{"formula": "ordered Ge0.125Sn0.875", "sg": "P-43m, #215", "case": "uniaxial strain ε = -1.6% along [110]", "xc": "PBEsol+D3(BJ)", "density of states within about 0.2 eV of the Fermi level [states/eV per atom]": 0.076}
{"formula": "Mn3AlC", "sg": "Pm-3m", "xc": "DFT (PBE)", "density of states within about 0.2 eV of the Fermi level [states/eV per atom]": 0.783, "spin polarisation near the Fermi level [%]": -41.07, "largest spin moment on one atom [μB]": 1.237, "measured": "ordered moment = 1.25 μB (perovskite type, for Mn)"}
{"formula": "TiIn", "sg": "P4/mmm, #123", "case": "uniaxial strain ε = +1.5% along [100]", "xc": "WC", "density of states within about 0.2 eV of the Fermi level [states/eV per atom]": 0.790, "mean Fermi velocity [10⁵ m/s]": 3.719}
{"formula": "VGeGa", "sg": "Fdd2, #43", "xc": "AM05", "density of states within about 0.2 eV of the Fermi level [states/eV per atom]": 0.420}
{"formula": "TiIrSi2", "sg": "P21/m, #11", "xc": "DFT (PBE)", "density of states within about 0.2 eV of the Fermi level [states/eV per atom]": 0.528}
{"formula": "SnPbGe2", "sg": "Pmm2", "case": "+1.5% shear strain between [010] and [100]", "xc": "DFT (PBEsol)", "density of states within about 0.2 eV of the Fermi level [states/eV per atom]": 0.193, "mean Fermi velocity [10⁵ m/s]": 5.670, "energy relative to the unstrained cell [meV/atom]": 0.316, "shear stress [GPa]": 0.222}
{"formula": "W2AgPt", "sg": "Pmm2", "xc": "SCAN", "density of states within about 0.2 eV of the Fermi level [states/eV per atom]": 0.449, "mean Fermi velocity [10⁵ m/s]": 4.663}
{"formula": "WReS6", "sg": "P4/m, #83", "xc": "r²SCAN+rVV10", "density of states within about 0.2 eV of the Fermi level [states/eV per atom]": 0.334}
{"formula": "Nb2WCN2", "sg": "P3m1", "xc": "PW91", "density of states within about 0.2 eV of the Fermi level [states/eV per atom]": 0.195}
{"formula": "PdIrGe", "sg": "P63/mmc, #194", "case": "at p = 4 GPa", "xc": "DFT (PBEsol)", "density of states within about 0.2 eV of the Fermi level [states/eV per atom]": 0.521}
{"formula": "A15 Nb3Pt", "sg": "Pm-3n, #223", "case": "+2% biaxial strain parallel to (001), zero out-of-plane strain", "xc": "optB88-vdW", "density of states within about 0.2 eV of the Fermi level [states/eV per atom]": 1.300}
{"formula": "SnReSe4", "sg": "P-6m2, #187", "xc": "DFT-LDA", "density of states within about 0.2 eV of the Fermi level [states/eV per atom]": 0.585}